DFT results

Task: estimate the r²SCAN result for Ti₂Ni in I4/mmm (ε_biax = +1.2% in the (001) plane).
Answer: calculated band gap 0.0 eV